DFT results

## amorphous-phase InGaZnO4, Ga atom (bonded to 4 O at 1.81 to 1.86 Å), defect-free quenched configuration #8
HSE06 on r²SCAN geometries results
remark: such values missed their lab check; a learned potential made the glass; the sign means little, as η is near 1
quadrupole interaction constant C_Q of the ⁷¹Ga nucleus: -14.8 MHz